DFT results

formula; symmetry; case; method; result
Cu4As; I4/m; (101) surface, 9.3 Å film; PBEsol+D3(BJ); density of states within about 0.2 eV of the Fermi energy 0.256 states/eV per atom
RbIO3; Pmn2_1; (100) surface, 12.6 Å thick film; MACE-MPA-0 (machine-learned potential); specific surface energy 0.18 J m-2
Cu2Fe2Co2SnGe3; Pmm2; -; PBEsol+DMFT; "max. long-lived d moment (PM state) 0.687 Bohr magnetons; max. instantaneous d moment 1.833 Bohr magnetons; mass enhancement m*/m 1.663"
Hf3Zr2S5Se5; Cm; -; r²SCAN+D3(BJ); "lattice constant a 13.71 angstrom; unit cell dimension b 3.700 angstrom; lattice parameter c 14.15 angstrom; crystal density 5.896 g/cc; average nearest-neighbor distance ⟨dNN⟩ 2.579 angstrom; lattice parameter β (conventional cell) 92.63 degrees"
ScRu2Bi; Fm-3m; -; HSE06; density of states within about 0.2 eV of the Fermi energy 0.036 states/eV per atom
VW; Fd-3m; (001) surface, 12.2 Å film; r2SCAN; "density of states within about 0.2 eV of the Fermi energy 0.890 states/eV per atom; spin polarization near the Fermi level 28.28 %; maximum site-projected spin moment 2.177 Bohr magnetons"
Pd7InSb2As2; C2/m; neutral As-on-Pd antisite (As(Pd)) (12-fold site), cell size N_atoms = 48; HISS; density of states within about 0.4 eV of the Fermi energy 0.259 states/eV per atom
Sc5RhGa4; P4/mmm; (110) surface, 9.3 Å thick film; WC; density of states within about 0.2 eV of the Fermi energy 0.754 states/eV per atom
In2Al5As6Sb; Cm; -; TPSS; "calculated largest Eg near the Fermi energy 1.109 eV; calculated energy gap between occupied and unoccupied states 1.109 eV"
CaScSn6; P4/mmm; Ta-on-Sc substitution (Ta(Sc)), 1-in-4 replacement; PET-OMAD-S (machine-learned potential); substitution energy 2.59 eV
In5GaPAs5; Cm; -; SevenNet-0 (machine-learned potential); V/N 28.0 Å³/atom
Pd5InSe; P4/mmm; -; LDA; density of states within about 0.4 eV of the Fermi energy 0.438 states/eV per atom